Simulation summary

Au1 Ir13 Rh2 (space group Cm), closely spaced impurity pair | PBEsol (remark: doubtful) | interaction energy of the pair (negative for attraction) -0.149 eV
Mg2VO4 (space group Fd-3m) | HSE06 | largest spin moment on one atom 1.080 μB
Ba1 Ca1 In1 Zn1(110) slab (space group F-43m), 8.3 Å thick | HSE06 | density of states within about 0.2 eV of the Fermi level 0.625 states/eV per atom
Ca2Zn2SiGe (space group P-6m2) | r²SCAN+D3(BJ) | formation energy -0.6 eV/atom
Ge1 Si1(010) slab (space group Cm), H-terminated 5.9 Å slab | r²SCAN | electron affinity 3.2 eV
Y3PtGa3Sn2 (space group P-62m) | r²SCAN | lattice constant a 7.305 Å | lattice constant c 4.317 Å | density 7.560 g/cm³ | mean distance to the nearest neighbour 2.804 Å | shortest distance between two atoms 2.706 Å
Ba6 Cu1 Ni1 (space group P-31c) | HSE06 | computed band gap 0.0 eV
Al2SnWO8 (space group Cm), Bi substituting for Sn, 1 in 4 | HSE06 | computed widest gap near the Fermi level 1.523 eV | computed gap between filled and empty levels 1.229 eV | net spin moment of the cell 1 μB | largest spin moment on one atom 0.182 μB
Ga7AlAs2Sb6 (space group Pm) | r²SCAN | lattice constant a 8.536 Å | lattice constant b 4.269 Å | lattice constant c 12.01 Å
Ge3 O8 Si1 (space group P21212) | PET-OMat-S (machine-learned potential) | energy of mixing from SiO2 and GeO2 in the P212121 structure 10.12 meV/atom
Fe2Pd3Au (space group P4/mmm) | EAM (force field) (remark: without LO-TO splitting) | highest zone-center phonon 237 cm-1
Ir3 Rh1, (0001) film, thickness ~11 Å, Co replacing the outermost Ir atoms | r²SCAN | magnetic moment 0.9 μB/atom
K1 Na1 O6 Ta2 (space group Fm-3m), Ba incorporated on the K sublattice (Ba_{K}), 1-in-4 replacement | r²SCAN (remark: doubtful) | substitution energy -1.7 eV
Hg5 Te7 Zn2 (space group F222), In incorporated on the Hg sublattice (In_{Hg}) (site 1 of 3), 1-in-10 replacement | WC (remark: doubtful) | substitution energy 0.1 eV
As1 C2 Hf4 In1(11-20) slab (space group P-6m2), 6.7 Å thick | HSE06 | computed band gap 0.0 eV
Ag1 Cu1 La1 Y1(110) slab (space group F-43m), 5.1 Å thick | HSE06 | density of states within about 0.2 eV of the Fermi level 0.865 states/eV per atom